{"formula": "MoTaC2", "sg": "No. 44", "case": "(100)-oriented surface, 5.9 Å film", "xc": "r2SCAN", "remark": "doubtful: it includes the strain energy of another functional's geometry", "surface formation energy [J/m^2]": 3.02}
{"formula": "AlNO4", "sg": "No. 82", "case": "(100)-oriented surface, 9.2 Å film", "xc": "SevenNet-l3i5 (machine-learned potential)", "surface formation energy [J/m^2]": -0.67}